DFT results

chalcopyrite ZnGeAs2, Ge 3d core electrons, reference: germanium, in space group 227; r2SCAN; VBM-referenced binding energy (BE): 29.82 eV; XPS chemical shift: 0.46 eV; initial-state contribution to the binding energy shift: 0.42 eV; screening contribution to the core-level shift: 0.05 eV
Hf2ON2 (space group I4/mmm); r2SCAN; rms displacement of N along one axis at 0 K: 5.1 pm; rms displacement of N along one axis at room temperature: 7.6 pm; rms displacement of O along one axis at 0 K: 6.5 pm; rms displacement of O along one axis at room temperature: 10.9 pm; rms displacement of Hf along one axis at 0 K: 2.7 pm; rms displacement of Hf along one axis at room temperature: 6.2 pm
SnGeO4 (space group Cmmm, no. 65); r2SCAN; centre of the most intense infrared absorption band: 418 1/cm; intensity of the strongest infrared line: 1506 km/mol; IR intensity summed over all modes: 4809 km/mol; frequency of the highest polar LO mode: 821 1/cm
PdCrSbO6 (space group P4_2nm, no. 102); r2SCAN+U; rms thermal displacement of Pd atoms parallel to c at 298 K: 0.043 Å; square root of the mean-square displacement (MSD) of Pd along an axis normal to c at 298 K: 0.048 Å; rms thermal displacement of Cr atoms parallel to c at 298 K: 0.048 Å; square root of the mean-square displacement (MSD) of Cr along an axis normal to c at 298 K: 0.055 Å; rms thermal displacement of Sb atoms parallel to c at 298 K: 0.045 Å; square root of the mean-square displacement (MSD) of Sb along an axis normal to c at 298 K: 0.051 Å
Bi2FePd3O8 (space group P-1, no. 2), temperature: 300 K; r2SCAN+U; 100 × F_cubic/F_harmonic at classical thermal displacements: 15; 4ph percentage of the scattering rate of heat-carrying modes: 7; coherence contribution to lattice thermal conductivity in percent: 6
NaInBr4 (space group P212121); r2SCAN+rVV10; cv at 298 K: 0.317 J/g·K
SrRhGe3 (space group I4mm, no. 107); r2SCAN; Tc (μ* = 0.10): 1.1 K; Tc (μ* = 0.16): 0.24 K
Ga3AlN4 (space group Cm, no. 8), valence-band holes; r2SCAN + spin-orbit coupling; thermoelectric power (TEP) at 900 K with doping of 1e+18 per cubic centimetre: 786 μV K⁻¹; thermoelectric power (TEP) at 900 K with doping of 1e+19 per cubic centimetre: 588 μV K⁻¹; thermoelectric power (TEP) at 900 K with doping of 1e+20 per cubic centimetre: 391 μV K⁻¹; thermoelectric power (TEP) at 900 K with doping of 1e+21 per cubic centimetre: 200 μV K⁻¹
YRh4Ge2 (space group Pnma); PBEsol; free-carrier plasma frequency: 2.0 eV; root-mean-square Fermi velocity: 0.24 ×10⁶ m/s; sum of the spin-up and spin-down DOS at the Fermi energy: 0.39 per eV per atom; electron-phonon coupling strength: 0.27; transport EPC parameter: 0.26; energy below which phonons contribute 50% of the transport coupling constant λtr: 13 meV
GdP5 (space group P2_1/m, no. 11); r2SCAN; rms atomic displacement of gadolinium per Cartesian direction at 0 K: 0.035 Å; rms atomic displacement of phosphorus per Cartesian direction at 0 K: 0.049 Å
ScPtGe (space group Pnma); PBEsol + spin-orbit coupling; energy below which phonons contribute half of the electrical resistivity at 77 K: 9.8 meV
Ba2Cu2Cd2S5 (space group C2/m), at 300 K; r2SCAN; κL along a: 1.1 W/m-K; lattice thermal conductivity κl in the b direction: 2.6 W/m-K; phonon thermal conductivity parallel to c: 0.93 W/m-K